{"formula": "CoO2Rb3", "sg": "Pnma, no. 62", "xc": "r2SCAN", "site-averaged Co spin moment (incl. induced contributions) [μ_B]": 2}